LDA predicts that GaAlN2 (Cm) (remark: doubtful: it includes the strain energy of another functional's geometry) has a formation enthalpy of -1.20 eV/atom.

r2SCAN gives tetragonal Li<sub>2</sub>MnCl<sub>4</sub> (I-4) (parallel spins) a net magnetic moment μ of 0.71 μB per atom.

HSE03 predicts that rhombohedral YRu<sub>2</sub>NiGa<sub>4</sub> (R-3m) has a computed energy band gap of 0.00 eV.

PBEsol predicts that Na5CuO2Te (P4/mmm) has a second-order elastic constant C<sub>33</sub> of 65.94 GPa, a second-order elastic constant C<sub>44</sub> of 10.98 GPa, a Poisson's ratio (Voigt–Reuss–Hill average) of 0.300, a speed of sound (longitudinal, polycrystalline) of 4.269 km s⁻¹, a shear sound speed (polycrystalline) of 2.283 km s⁻¹ and a Debye characteristic temperature from elastic data of 277.6 K.

PBEsol gives orthorhombic AgSbSe (Pnma) ([001] axis strained uniaxially by -0.8%) an E<sub>strained</sub> − E<sub>unstrained</sub> of 0.142 meV per atom and a uniaxial tensile stress (negative in compression) of -0.191 GPa.

HISS+SOC gives orthorhombic La<sub>4</sub>PdAg<sub>3</sub> (Pmm2) (biaxially strained by -0.75% in the (001) plane) a DOS within ~0.2 eV of E<sub>F</sub> of 0.720 states/eV per atom, an E<sub>strained</sub> − E<sub>unstrained</sub> of 0.444 meV per atom and an average in-plane stress (tensile positive) of -0.362 GPa.

r2SCAN predicts that monoclinic Ni<sub>5</sub>AgCu<sub>4</sub>Sn<sub>2</sub> (Cm) has a formation enthalpy of 0.03 eV/atom.

r2SCAN gives monoclinic ordered PbS<sub>0.75</sub>Te<sub>0.25</sub> (C2/m) ([100] axis strained uniaxially by +0.75%) (remark: doubtful) a direction-averaged hole mass m<sub>h</sub> (harmonic mean) of 0.158 mₑ.